Simulation summary

* TiAu2Zn (P4/mmm), on the lattice of ScAu2Zn: LDA net magnetic moment μ 0.17 μB per atom
* Mn-Pd-Cu compound Mn2Pd3Cu (#123): LDA net magnetic moment μ 0.00 μB per atom
* K2MoOF5 (#107): optB88-vdW net magnetic moment μ 0.11 μB per atom
* Tl2MnSnSe4 (thallium manganese tin selenide) (#121): PBEsol+U net magnetic moment μ 0.00 μB per atom
* rhombohedral lanthanum ferrite, ε = -3% along [0001], all other strain components zero: r²SCAN-L net magnetic moment μ 0.76 μB per atom; vs experiment: unstrained LaFeO3 (orthorhombic perovskite, Pnma): saturation moment per atom 0.0088 μB (single crystal, in a saturating field, weak ferromagnetic moment of canted antiferromagnet, bulk)
* Fe2Pt3Mn (C2/m): r²SCAN+rVV10 (remark: not the ground state) net magnetic moment μ 1.92 μB per atom
* VSi4C5 (P3m1): HSE06 net magnetic moment μ 0.10 μB per atom
* Mn6Al2GaSi3 (manganese aluminum gallium silicide) (#71): optB88-vdW+SOC net magnetic moment μ 0.96 μB per atom
* Ca-Mn-Ni compound Ca2MnNi2 (#12): PBEsol net magnetic moment μ 0.00 μB per atom
* Hf-Nb-Mn compound HfNb2Mn3 (#123): LDA net magnetic moment μ 0.00 μB per atom
* Ni-Sn compound Ni8Sn (#139): HSE03 (remark: doubtful: it relaxed to a cell whose proportions differ from the given one's by over 8%) net magnetic moment μ 0.60 μB per atom
* Fe-Rh-In compound FeRh2In (#123), at a pressure of 6 GPa: r2SCAN net magnetic moment μ 1.16 μB per atom
* Cd2MnICl5 (#8): r²SCAN+rVV10 net magnetic moment μ 0.56 μB per atom
* FeIr4Ge3 (iron iridium germanide) (#123): HSEsol net magnetic moment μ 0.55 μB per atom
* Li2ReCl6 (lithium rhenium chloride) (#148): HSE06+D3(BJ) net magnetic moment μ 0.33 μB per atom
* Fe3PtB2 (Fmm2): HSE06 net magnetic moment μ 1.43 μB per atom